Simulation summary

- NiPdGeSi (space group Pmn21): DFT (PBE) density of electronic states g(E) within roughly 0.2 eV on either side of the Fermi level 0.257 states/eV per atom
- RhCoAl2 (space group P4/mmm): DFT (PBE) density of electronic states g(E) within roughly 0.4 eV on either side of the Fermi level 0.356 states/eV per atom, spin polarisation in the vicinity of the Fermi level 17.76 %, maximum local spin moment 0.322 μ_B
- Al2Ni (space group Immm), (001) surface plane, film 16.0 angstroms in thickness: DFT (PBEsol) work function Φ 4.15 eV
- TaSi2 (space group I4/mmm), (001) surface plane, film 4.1 angstroms in thickness: revPBE density of electronic states g(E) within roughly 0.2 eV on either side of the Fermi level 0.744 states/eV per atom